Relaxed structures from a DFT study of one Kr atom on free-standing monolayer 1H-MoS2 with a hole of one ring (three Mo and three S columns)

They can include metastable forms, forms that only their symmetry keeps from distorting, and reference structures, such as a clean host or a free molecule. Many lattices were held, and may come from another functional. Learned potentials proposed many of the starting structures, and made any amorphous part.

A sheet (1 Kr, 24 Mo and 48 S atoms), relaxed in r2SCAN+rVV10:
73
Lattice="14.2902 8.2505 0 -14.2902 8.2505 0 0 0 17" pbc="T T F"
S -0.005 3.454 5.911
S -3.157 3.601 5.86
S 3.148 3.598 5.864
S 6.357 3.67 5.864
S -7.99 6.438 5.865
S -4.772 6.409 5.856
S -1.587 6.366 5.865
S 1.579 6.361 5.867
S 4.766 6.407 5.856
S 7.985 6.437 5.866
S -11.3 6.524 5.905
S 11.296 6.527 5.906
S -9.599 9.178 5.865
S -6.357 9.174 5.855
S -3.172 9.167 5.857
S -0.004 9.156 5.863
S 3.167 9.163 5.855
S 6.353 9.172 5.855
S 9.591 9.176 5.863
S 4.719 11.946 5.862
S 7.928 11.92 5.864
S -4.721 11.95 5.868
S -1.551 11.967 5.856
S 1.543 11.963 5.854
Mo -3.167 1.827 7.417
Mo 3.163 1.829 7.425
Mo -1.557 4.488 7.414
Mo 1.549 4.482 7.418
Mo -4.755 4.575 7.413
Mo 4.749 4.574 7.414
Mo 7.961 4.598 7.414
Mo -9.632 7.348 7.415
Mo -6.368 7.337 7.412
Mo -3.177 7.32 7.413
Mo -0.004 7.305 7.413
Mo 3.17 7.317 7.412
Mo 6.363 7.335 7.413
Mo 9.627 7.348 7.416
Mo -7.952 10.075 7.413
Mo -4.757 10.095 7.413
Mo -1.591 10.1 7.413
Mo 1.586 10.097 7.411
Mo 4.753 10.091 7.41
Mo 7.948 10.075 7.414
Mo -0.003 12.834 7.413
Mo 6.324 12.848 7.411
Mo -3.104 12.915 7.415
Mo 3.103 12.909 7.408
S -0.011 3.472 8.931
S 11.291 6.523 8.929
S 3.002 14.758 8.927
S -3.157 3.605 8.969
S 3.154 3.609 8.973
S 6.358 3.67 8.963
S -7.989 6.435 8.96
S -4.772 6.409 8.97
S -1.587 6.368 8.961
S 1.579 6.364 8.961
S 4.767 6.409 8.969
S 7.984 6.436 8.962
S -9.587 9.175 8.969
S -6.356 9.175 8.97
S -3.172 9.167 8.969
S -0.003 9.158 8.962
S 3.166 9.164 8.967
S 6.352 9.173 8.97
S 9.589 9.176 8.968
S 4.718 11.946 8.956
S 7.927 11.92 8.962
S -4.721 11.95 8.96
S -1.55 11.966 8.971
S 1.546 11.963 8.967
Kr 1.497 0.872 11.146

A sheet (1 Kr, 24 Mo and 48 S atoms), relaxed in r2SCAN+rVV10:
73
Lattice="14.2902 8.2505 0 -14.2902 8.2505 0 0 0 17" pbc="T T F"
S -3.15 3.602 6.948
S 3.15 3.601 6.948
S -4.767 6.41 6.944
S 4.766 6.41 6.943
S -9.597 9.178 6.947
S -6.357 9.174 6.944
S -3.168 9.168 6.943
S 3.167 9.169 6.944
S 6.355 9.174 6.944
S 9.595 9.178 6.947
S -1.544 11.972 6.948
S 1.543 11.974 6.948
S 0 3.469 6.989
S -6.359 3.671 6.951
S 6.357 3.671 6.95
S -7.986 6.438 6.952
S -1.582 6.367 6.952
S 1.583 6.367 6.952
S 7.984 6.437 6.952
S -11.287 6.517 6.988
S 11.285 6.516 6.989
S 0 9.16 6.95
S -4.724 11.947 6.952
S 4.721 11.948 6.952
Mo -3.159 1.823 8.501
Mo 3.157 1.822 8.5
Mo -1.553 4.489 8.501
Mo 1.553 4.49 8.501
Mo -7.963 4.597 8.5
Mo -4.75 4.575 8.5
Mo 4.748 4.574 8.5
Mo 7.961 4.596 8.5
Mo -6.365 7.336 8.5
Mo -3.171 7.322 8.5
Mo 0 7.308 8.5
Mo 3.171 7.322 8.5
Mo 6.362 7.336 8.5
Mo -9.627 7.352 8.501
Mo 9.625 7.351 8.501
Mo -7.955 10.076 8.5
Mo -4.756 10.094 8.5
Mo -1.587 10.101 8.5
Mo 1.587 10.102 8.5
Mo 4.754 10.094 8.5
Mo 7.953 10.076 8.5
Mo -3.112 12.911 8.501
Mo 0 12.856 8.501
Mo 3.11 12.913 8.501
Kr 0.005 16.483 8.564
S 0.001 3.478 10.018
S -6.359 3.671 10.049
S 6.357 3.67 10.049
S -7.985 6.438 10.048
S -1.582 6.369 10.048
S 1.583 6.369 10.048
S 7.982 6.436 10.048
S -11.28 6.514 10.019
S 11.277 6.511 10.019
S 0 9.16 10.049
S -4.725 11.946 10.049
S 4.723 11.947 10.048
S -3.151 3.602 10.054
S 3.151 3.6 10.052
S -4.767 6.411 10.056
S 4.766 6.41 10.056
S -9.597 9.179 10.053
S -6.357 9.174 10.057
S -3.168 9.169 10.057
S 3.167 9.169 10.056
S 6.354 9.174 10.056
S 9.594 9.178 10.054
S -1.544 11.972 10.053
S 1.543 11.973 10.053
